Simulation summary

According to GGA-PBEsol, a neutral Co-site vacancy (site 3 of 4) in TaNb2MoCo8 in Cm, #8 (36-atom host supercell, chemical potentials taken from the elemental phases) has a defect formation enthalpy ΔHf of 1.91 eV.
At the r²SCAN level, HfZr2N in Cmc21, #36 shows an electronic density of states near the Fermi level (within about 0.2 eV) of 0.590 states/eV per atom.